First-principles data

Crystal  Space group  Case  Functional  Result
Hf3 O8 V1  P-4m2  -  DFT-HSE06  calculated VBM–CBM gap 1.44 eV
Ca1 Co2 P2  I4/mmm  -  DFT-r2SCAN  cell volume per atom 14.2 Å³/atom
Cl1 Ga1 H4 Na2 O4  P4/nmm  -  EV93  ε_∞ (isotropic average) 2.357; long-wavelength index of refraction (isotropic average) 1.535; optical birefringence (extraordinary minus ordinary) -0.016
Fe1 Mn2 Ni1 O6  R3  with the lattice vectors of FeNiTi2O6  DFT-r2SCAN  magnetic moment 1.21 μB per atom